According to GGA-PBE, a nanosheet of ZrTiS2Se2 (uniaxial strain ε_xx = +1%, x ∥ shortest lattice vector) has a strain energy E_s of 0.616 meV per atom and a uniaxial membrane stress (negative in compression) of 0.619 N/m. According to PET-OMat-S (machine-learned potential), Mg4VN4 (P-43m) (under biaxial strain of +1.2% in the (110) plane) has a strain energy E_s of 2.779 meV per atom and a mean in-plane stress (negative in compression) of 2.937 GPa. According to SevenNet-0+D3(BJ) (machine-learned potential), Hf3S4Se2 (P-3m1) (under biaxial strain of +1.5% in the (0001) plane) has a strain energy E_s of 4.527 meV per atom and a mean in-plane stress (negative in compression) of 2.148 GPa. According to MACE-MPA-0 (machine-learned potential), α-NiS (P63/mmc) (+2.4% biaxial strain in the (0001) plane) has a strain energy E_s of 9.288 meV per atom and a mean in-plane stress (negative in compression) of 4.514 GPa. At the PET-MAD-S 1.6 (machine-learned potential) level, Pb4Se3Te (C2/m) (+1.5% equibiaxial strain in (100), other strain components zero) shows a strain energy E_s of 4.042 meV per atom and a mean in-plane stress (negative in compression) of 1.358 GPa. At the PET-OMat-S (machine-learned potential) level, Ti3IrSi4 (Pm) (under biaxial strain of -1.6% in the (001) plane) shows a strain energy E_s of 5.290 meV per atom and a mean in-plane stress (negative in compression) of -3.576 GPa. At the PET-OMat-S (machine-learned potential) level, hexagonal gallium mononitride (under biaxial strain of -1.5% in the (0001) plane) shows a strain energy E_s of 6.851 meV per atom and a mean in-plane stress (negative in compression) of -6.329 GPa. At the PET-OMAD-S (machine-learned potential) level, delta′-dititanium nitride (I4_1/amd) (under biaxial strain of -2% in the (001) plane) shows a strain energy E_s of 14.05 meV per atom and a mean in-plane stress (negative in compression) of -9.699 GPa.